r2SCAN+U+rVV10 predicts that Cd1 Mn2 O6 U1 in P1 has a largest atomic moment of 4.13 μB, a magnetisation of 0.00 T and a lead of parallel spins over the best other order of -7.4 meV per magnetic atom.
DFT-r2SCAN predicts that Si1 Y2 in I4/mcm has a largest atomic moment of 0.37 μB, a magnetisation of 0.30 T, a size of the spin polarisation at Fermi level of 0.00 % and a lead of parallel spins over the best other order of 8 meV per magnetic atom.
DFT-r2SCAN gives Co4 Cr1 Si4 Ti3 in Pm a largest atomic moment of 2.69 μB, a magnetisation of 0.00 T, a size of the spin polarisation at Fermi level of 95 % and a lead of parallel spins over the best other order of 9 meV per magnetic atom.
r2SCAN+rVV10 gives La2 S6 Ti1 W1 in P1 a largest atomic moment of 0.63 μB, a magnetisation of 0.00 T and a size of the spin polarisation at Fermi level of 0.00 %.
DFT-PBEsol predicts that Ti3MnZn2N in Fd-3m has a largest atomic moment of 2.62 μB, a magnetisation of 0.24 T, a size of the spin polarisation at Fermi level of 1 % and a lead of parallel spins over the best other order of 51 meV per magnetic atom.
r2SCAN+rVV10 gives CuInAsO5 in Pbam a largest atomic moment of 0.69 μB, a magnetisation of 0.00 T and a lead of parallel spins over the best other order of -12.2 meV per magnetic atom.
r2SCAN+U gives CuCo3O4 in I-42m a largest atomic moment of 2.46 μB, a magnetisation of 0.00 T and a lead of parallel spins over the best other order of -32 meV per magnetic atom.
r2SCAN+rVV10 gives Al1 Bi1 Mn1 Sc2 in P1 a largest atomic moment of 3.66 μB, a magnetisation of 0.00 T, a size of the spin polarisation at Fermi level of 0.00 % and a lead of parallel spins over the best other order of -67 meV per magnetic atom.
r2SCAN+rVV10 predicts that SnC (tin carbide) in P-3m1 (remark: the magnetic order is undecided) has a largest atomic moment of 0.07 μB, a magnetisation of 0.00 T and a size of the spin polarisation at Fermi level of 2 %.
DFT-r2SCAN predicts that SrZrSi in Cmcm has a largest atomic moment of 0.25 μB, a magnetisation of 0.00 T, a size of the spin polarisation at Fermi level of 0.00 % and a lead of parallel spins over the best other order of -29 meV per magnetic atom.
DFT-r2SCAN gives SrCaMnGeO6 in Pc (remark: the magnetic order is undecided) a largest atomic moment of 2.48 μB, a magnetisation of 0.33 T and a lead of parallel spins over the best other order of -4 meV per magnetic atom.
r2SCAN+U gives Hf2 Ni1 O5 in Cmcm a largest atomic moment of 1.66 μB, a magnetisation of 0.00 T and a lead of parallel spins over the best other order of -54 meV per magnetic atom.
revTPSS gives Al1 Fe8 Hf2 Ta1 in P-4m2 a largest atomic moment of 1.84 μB, a magnetisation of 0.98 T, a size of the spin polarisation at Fermi level of 4 % and a lead of parallel spins over the best other order of 58 meV per magnetic atom.
DFT-r2SCAN gives Mn3 Nb1 Os1 in P2_1 a largest atomic moment of 3.95 μB, a magnetisation of 0.00 T, a size of the spin polarisation at Fermi level of 4 % and a lead of parallel spins over the best other order of -111 meV per magnetic atom.
r2SCAN+U gives AlRuVO5 in P2/c a largest atomic moment of 1.26 μB, a magnetisation of 0.00 T and a size of the spin polarisation at Fermi level of 100 %.
DFT-r2SCAN predicts that Al1 Fe3 Ni24 Si4 in Pm-3m has a largest atomic moment of 3.22 μB, a magnetisation of 0.66 T, a size of the spin polarisation at Fermi level of 60 % and a lead of parallel spins over the best other order of 40 meV per magnetic atom.
r2SCAN+U gives Ca3 Mn2 O14 Si4 in C2/c (remark: the magnetic order is undecided) a largest atomic moment of 3.33 μB, a magnetisation of 0.34 T and a lead of parallel spins over the best other order of 0.0 meV per magnetic atom.
r2SCAN+U gives O6 Ti2 V1 in P2_1/c (remark: the magnetic order is undecided) a largest atomic moment of 0.76 μB, a magnetisation of 0.13 T and a lead of parallel spins over the best other order of 0.0 meV per magnetic atom.
DFT-r2SCAN gives Ag6 La1 Ti1 in Pm a largest atomic moment of 0.98 μB, a magnetisation of 0.00 T, a size of the spin polarisation at Fermi level of 0.00 % and a lead of parallel spins over the best other order of -6 meV per magnetic atom.
r2SCAN+U gives InGaV2O6 in P2/c a largest atomic moment of 1.52 μB, a magnetisation of 0.00 T and a lead of parallel spins over the best other order of -23 meV per magnetic atom.
r2SCAN+rVV10 gives Mn2 Sb4 Zn3 in Pm (remark: the magnetic order is undecided) a largest atomic moment of 4.25 μB, a magnetisation of 0.44 T, a size of the spin polarisation at Fermi level of 12 % and a lead of parallel spins over the best other order of 0.0 meV per magnetic atom.
DFT-r2SCAN predicts that Cu1 Fe5 N4 in P-4m2 has a largest atomic moment of 3.13 μB, a magnetisation of 0.30 T, a size of the spin polarisation at Fermi level of 20 % and a lead of parallel spins over the best other order of -165 meV per magnetic atom.
DFT-HSE06 gives Zn2NiO3 in P-3m1 (remark: the magnetic order is undecided) a largest atomic moment of 1.71 μB and a magnetisation of 0.00 T.
r2SCAN+rVV10 gives Co1 La2 N2 in I4/mmm (remark: the magnetic order is undecided) a largest atomic moment of 1.50 μB, a magnetisation of 0.00 T, a size of the spin polarisation at Fermi level of 0.00 % and a lead of parallel spins over the best other order of -2 meV per magnetic atom.